## rhombohedral SrAgSCl (space group R-3m)
r2SCAN+rVV10 shifted to the HSE06 gap results
optical absorption edge at 1 μm⁻¹ (direct transitions only): 2.84 eV
computed energy difference ΔE (absorption onset minus band gap): 0.02 eV
optical absorption edge at 10 μm⁻¹ (direct transitions only): 4.15 eV
direct contribution to the absorption coefficient at 589 nm: 0.00 per μm
theoretical maximum power conversion efficiency of a 0.5 μm thick solar cell from direct absorption: 6.5 %

## monoclinic Y(OH)2I (space group P2_1/m)
r2SCAN+rVV10 shifted to the HSE06 gap results
optical absorption edge at 1 μm⁻¹ (direct transitions only): 4.17 eV
computed energy difference ΔE (absorption onset minus band gap): 0.56 eV
optical absorption edge at 10 μm⁻¹ (direct transitions only): 4.91 eV
direct contribution to the absorption coefficient at 589 nm: 0.00 per μm
theoretical maximum power conversion efficiency of a 0.5 μm thick solar cell from direct absorption: 0.1 %

## Na3La2ScSe6 (space group C2/m)
r2SCAN+rVV10 shifted to the HSE06 gap results
optical absorption edge at 1 μm⁻¹ (direct transitions only): 3.21 eV
computed energy difference ΔE (absorption onset minus band gap): 0.53 eV
optical absorption edge at 10 μm⁻¹ (direct transitions only): 3.36 eV
direct contribution to the absorption coefficient at 589 nm: 0.00 per μm
theoretical maximum power conversion efficiency of a 0.5 μm thick solar cell from direct absorption: 2.6 %

## monoclinic (NH3OH)2TiF6·2H2O (space group P2_1/c)
r2SCAN+U+rVV10 shifted to the HSE06 gap results
optical absorption edge at 1 μm⁻¹ (direct transitions only): 5.96 eV
computed energy difference ΔE (absorption onset minus band gap): 0.10 eV
optical absorption edge at 10 μm⁻¹ (direct transitions only): 7.36 eV
direct contribution to the absorption coefficient at 589 nm: 0.00 per μm
theoretical maximum power conversion efficiency of a 0.5 μm thick solar cell from direct absorption: 0.0 %

## C6H6S6 (space group P21/c)
r2SCAN+rVV10 shifted to the HSE06 gap results
optical absorption edge at 1 μm⁻¹ (direct transitions only): 3.34 eV
computed energy difference ΔE (absorption onset minus band gap): 0.00 eV
optical absorption edge at 10 μm⁻¹ (direct transitions only): 3.83 eV
direct contribution to the absorption coefficient at 589 nm: 0.00 per μm
theoretical maximum power conversion efficiency of a 0.5 μm thick solar cell from direct absorption: 2.0 %

## monoclinic Tl2(OH)Cl (space group P2_1/m)
r2SCAN+rVV10 shifted to the HSE06 gap results
optical absorption edge at 1 μm⁻¹ (direct transitions only): 2.95 eV
computed energy difference ΔE (absorption onset minus band gap): 0.23 eV
optical absorption edge at 10 μm⁻¹ (direct transitions only): 3.36 eV
direct contribution to the absorption coefficient at 589 nm: 0.00 per μm
theoretical maximum power conversion efficiency of a 0.5 μm thick solar cell from direct absorption: 4.7 %

## monoclinic AgSbBr4 (space group C2/c)
r2SCAN+rVV10 shifted to the HSE06 gap results
optical absorption edge at 1 μm⁻¹ (direct transitions only): 2.91 eV
computed energy difference ΔE (absorption onset minus band gap): 0.14 eV
optical absorption edge at 10 μm⁻¹ (direct transitions only): 3.22 eV
direct contribution to the absorption coefficient at 589 nm: 0.00 per μm
theoretical maximum power conversion efficiency of a 0.5 μm thick solar cell from direct absorption: 5.3 %

## suanite (dimagnesium diborate)
r2SCAN shifted to the HSE06 gap results
optical absorption edge at 1 μm⁻¹ (direct transitions only): 7.50 eV
computed energy difference ΔE (absorption onset minus band gap): 0.25 eV
optical absorption edge at 10 μm⁻¹ (direct transitions only): 8.80 eV
direct contribution to the absorption coefficient at 589 nm: 0.00 per μm
theoretical maximum power conversion efficiency of a 0.5 μm thick solar cell from direct absorption: 0.0 %

## C2H5CdN3O5S (space group P-1)
r2SCAN+rVV10 shifted to the HSE06 gap results
optical absorption edge at 1 μm⁻¹ (direct transitions only): 6.45 eV
computed energy difference ΔE (absorption onset minus band gap): 0.05 eV
optical absorption edge at 10 μm⁻¹ (direct transitions only): 7.31 eV
direct contribution to the absorption coefficient at 589 nm: 0.00 per μm
theoretical maximum power conversion efficiency of a 0.5 μm thick solar cell from direct absorption: 0.0 %

## monoclinic Rb2TlAcF8 (rubidium thallium actinium fluoride) (space group P2/m)
r2SCAN shifted to the HSE06 gap results
optical absorption edge at 1 μm⁻¹ (direct transitions only): 5.32 eV
computed energy difference ΔE (absorption onset minus band gap): 0.19 eV
optical absorption edge at 10 μm⁻¹ (direct transitions only): 5.77 eV
direct contribution to the absorption coefficient at 589 nm: 0.00 per μm
theoretical maximum power conversion efficiency of a 0.5 μm thick solar cell from direct absorption: 0.0 %

## trigonal CsPa(AsO4)2 (space group P-3m1)
r2SCAN shifted to the HSE06 gap results
optical absorption edge at 1 μm⁻¹ (direct transitions only): 5.23 eV
computed energy difference ΔE (absorption onset minus band gap): 0.52 eV
optical absorption edge at 10 μm⁻¹ (direct transitions only): 5.38 eV
direct contribution to the absorption coefficient at 589 nm: 0.00 per μm
theoretical maximum power conversion efficiency of a 0.5 μm thick solar cell from direct absorption: 0.0 %

## monoclinic C8H10O8 (space group P2_1/c)
r2SCAN+rVV10 shifted to the HSE06 gap results
optical absorption edge at 1 μm⁻¹ (direct transitions only): 3.05 eV
computed energy difference ΔE (absorption onset minus band gap): 0.08 eV
optical absorption edge at 10 μm⁻¹ (direct transitions only): 3.05 eV
direct contribution to the absorption coefficient at 589 nm: 0.00 per μm
theoretical maximum power conversion efficiency of a 0.5 μm thick solar cell from direct absorption: 3.2 %

## monoclinic Co2PoO3Cl2 (space group P2_1/m)
r2SCAN+U+rVV10 shifted to the HSE06 gap results
optical absorption edge at 1 μm⁻¹ (direct transitions only): 4.11 eV
computed energy difference ΔE (absorption onset minus band gap): 0.13 eV
optical absorption edge at 10 μm⁻¹ (direct transitions only): 4.63 eV
direct contribution to the absorption coefficient at 589 nm: 0.00 per μm
theoretical maximum power conversion efficiency of a 0.5 μm thick solar cell from direct absorption: 0.0 %

## rhombohedral KLi2BiCl6 (potassium lithium bismuth chloride) (space group R-3)
r2SCAN+rVV10 shifted to the HSE06 gap results
optical absorption edge at 1 μm⁻¹ (direct transitions only): 4.84 eV
computed energy difference ΔE (absorption onset minus band gap): 0.04 eV
optical absorption edge at 10 μm⁻¹ (direct transitions only): 4.97 eV
direct contribution to the absorption coefficient at 589 nm: 0.00 per μm
theoretical maximum power conversion efficiency of a 0.5 μm thick solar cell from direct absorption: 0.0 %

## rhombohedral PbCd3Cl8 (lead cadmium chloride) (space group R-3m)
r2SCAN+rVV10 shifted to the HSE06 gap results
optical absorption edge at 1 μm⁻¹ (direct transitions only): 5.00 eV
computed energy difference ΔE (absorption onset minus band gap): 0.97 eV
optical absorption edge at 10 μm⁻¹ (direct transitions only): 5.59 eV
direct contribution to the absorption coefficient at 589 nm: 0.00 per μm
theoretical maximum power conversion efficiency of a 0.5 μm thick solar cell from direct absorption: 0.0 %

## beta-KCeF4
r2SCAN+U shifted to the HSE06 gap results
optical absorption edge at 1 μm⁻¹ (direct transitions only): 4.79 eV
computed energy difference ΔE (absorption onset minus band gap): 0.06 eV
optical absorption edge at 10 μm⁻¹ (direct transitions only): 9.13 eV
direct contribution to the absorption coefficient at 589 nm: 0.00 per μm
theoretical maximum power conversion efficiency of a 0.5 μm thick solar cell from direct absorption: 0.0 %